Computed values

formula; system; theory; remark; log10 of the uptake rate ratio of W(110) to Si₃N₄ at 150 °C
clean W(110) vs. a-Si₃N₄, σ(NH₂) = 4.3 nm⁻², σ(NH) = 4.3 nm⁻²; "initial uptake of HfI4 after the inhibitor acetylacetone (enol) (100 Pa; a layer with a one-molecule gap in each cell wherever it stays), precursor at 10 Pa"; transition-state theory on optB88-vdW//r²SCAN+rVV10 (no better than guessing on published processes); "r2SCAN+rVV10 missed its lab check on sticking probabilities; first steps on ideal surfaces, not a film's selectivity; one patch of a glass that a learned potential made; the slab has a lower form; this approach missed its lab check on selectivity; uptake on Si3N4 may be too high; uptake on W(110) may be too high"; 0.0